Computed values

surface-bound CH3O on the (211) facet of rhodium, slab area 1.07 × 10⁻¹⁴ cm² per cell / rev-vdW-DF2 / adlayer energy of formation normalized per adsorbate, 0.9 adsorbates per nm², reference gases CH4, H2O and H2 0.40 eV / adlayer energy of formation normalized per adsorbate, 3.7 adsorbates per nm², reference gases CH4, H2O and H2 0.53 eV / adlayer energy of formation normalized per adsorbate, 5.6 adsorbates per nm², reference gases CH4, H2O and H2 0.70 eV / adlayer energy of formation normalized per adsorbate, 7.5 adsorbates per nm², reference gases CH4, H2O and H2 0.82 eV / adlayer energy of formation normalized per adsorbate, 8.4 adsorbates per nm², reference gases CH4, H2O and H2 0.90 eV / adlayer energy of formation normalized per adsorbate, 9.4 adsorbates per nm², reference gases CH4, H2O and H2 1.00 eV
atomic Br adlayer on Si-terminated HfSi(210) (b < c < a), slab area 1.07 × 10⁻¹⁴ cm² per cell / RPBE//rev-vdW-DF2 (remark: not checked against measurements) / integral formation energy per adsorbate at 7.5 nm⁻², referred to gaseous Br2 -1.37 eV / integral formation energy per adsorbate at 8.4 nm⁻², referred to gaseous Br2 -1.22 eV / integral formation energy per adsorbate at 9.4 nm⁻², referred to gaseous Br2 -1.03 eV